Computed values

W4MoGe3 (I4/mcm) by DFT (PBEsol) -> softest optical mode frequency at q = 0 (negative if unstable) 82.97 cm⁻¹
CdI2-type HfSe2 by HLE17 -> electron effective mass 0.56 m₀
BeAg2SnS4 (I-42m) by DFT (PBEsol) -> softest optical mode frequency at q = 0 (negative if unstable) 50.42 cm⁻¹
CaCu6Si2 (P4/mmm) by PET-OMAD-S (machine-learned potential) -> softest optical mode frequency at q = 0 (negative if unstable) 53.09 cm⁻¹
CoCu3Al4 (P4/mmm) by DFT (PBEsol) -> ΔHf -0.31 eV per atom
Hf3TiSe5Te3 (P3m1), under uniaxial strain of +2.4% in the [1-100] direction by r²SCAN+D3(BJ) -> density of electronic states g(E) within roughly 0.4 eV on either side of the Fermi level 0.262 states/eV per atom, strain energy 4.454 meV per atom, uniaxial stress σ (positive in tension) 2.225 GPa
Ba2LaTaO6 (R-3) by DFT (PBEsol) -> ΔHf -3.21 eV per atom
PtPdV6Si4 (Pm), under uniaxial strain of -3% in the [010] direction by mBEEF -> density of electronic states g(E) within roughly 0.4 eV on either side of the Fermi level 0.700 states/eV per atom